{"formula": "AgPt", "sg": "P4/mmm", "xc": "SevenNet-l3i5 (machine-learned potential)", "formation energy [eV per atom]": 0.0}
{"formula": "ordered Sn0.4Ge0.6Te", "sg": "R-3m", "xc": "HSE06", "remark": "doubtful: it includes the strain energy of another functional's geometry", "formation energy [eV per atom]": -0.1}
{"formula": "Tl2PbMo2O8", "sg": "R-3m", "xc": "PBEsol", "formation energy [eV per atom]": -1.7}
{"formula": "Ti3AuIn2", "sg": "P4/mmm", "xc": "PBEsol", "calculated band gap [eV]": 0.0}
{"formula": "C8H6S2", "sg": "P2_1/c", "case": "+1.5% uniaxial strain along [001]", "xc": "rVV10", "calculated band gap [eV]": 2.4}
{"formula": "LiAlW2O8", "sg": "P-3m1", "xc": "PBEsol", "static dielectric constant": 10}
{"formula": "CaAgBi", "sg": "P4/nmm", "xc": "PBEsol", "lowest optical phonon at the zone centre (negative if imaginary) [cm⁻¹]": 39.58}
{"formula": "Au5Li", "sg": "P-62m", "xc": "LDA (VWN)", "density of states within about 0.2 eV of the Fermi level [states/eV per atom]": 0.284}
{"formula": "RbCaSbCl6", "sg": "P312", "xc": "PET-MAD-S 1.6 (machine-learned potential)", "lowest optical phonon at the zone centre (negative if imaginary) [cm⁻¹]": 27.80}
{"formula": "87R-SiC", "sg": "R3m", "case": "-1.2% biaxial strain in the (11-20) plane", "xc": "HSE06", "calculated band gap [eV]": 2.7, "expt.": "unstrained SiC (6H, P63mc): band gap 3.0 eV (indirect)"}
{"formula": "Zr2Se3Te", "sg": "P-6m2", "xc": "rev-vdW-DF2", "density of states within about 0.4 eV of the Fermi level [states/eV per atom]": 0.511}
{"formula": "NiTa2Se6", "sg": "C2/m", "case": "at 2 GPa", "xc": "PBEsol+DMFT", "largest lasting moment of a d shell in the paramagnet [μB]": 0.027, "largest instantaneous moment of a d shell [μB]": 0.982, "mass enhancement of the quasiparticles": 1.029}
{"formula": "Sr2Zn3Ga4Pb", "sg": "P-4m2", "case": "+0.8% uniaxial strain along [110]", "xc": "r²SCAN", "lattice constant a [Å]": 4.454, "lattice constant c [Å]": 11.07, "density [g/cm³]": 6.484, "mean distance to the nearest neighbour [Å]": 2.750, "shortest distance from Sr to its first shell of neighbours [Å]": 3.368, "longest distance from Sr to its first shell of neighbours [Å]": 3.986}
{"formula": "Sr2Ge3O8", "sg": "C2/m", "xc": "MACE-MPA-0 (machine-learned potential)", "formation energy [eV per atom]": -2.3}
{"formula": "Sn2Pt2S6TeSe", "sg": "P1", "xc": "r2SCAN+D3(BJ)", "volume [Å³ per atom]": 22}
{"formula": "KAgHgS2", "sg": "C2/m", "case": "+1.5% biaxial strain in the (010) plane", "xc": "PBEsol", "volume [Å³ per atom]": 27}